Simulation summary

At the PET-OMat-S+D3(BJ) (machine-learned potential) level, ordered Mg0.5Zn0.125Cd0.375Te in C2 shows a bulk modulus of 39 GPa.

At the MACE-MPA-0 (machine-learned potential) level, CeAu4ZnGa in I-4m2 shows a bulk modulus of 98 GPa.

According to PET-OMat-S (machine-learned potential), TaRhNi2 in P4/mmm has a bulk modulus of 224 GPa.

According to MACE-MPA-0 (machine-learned potential), Ti5Ga11 in P4mm has a bulk modulus of 106 GPa.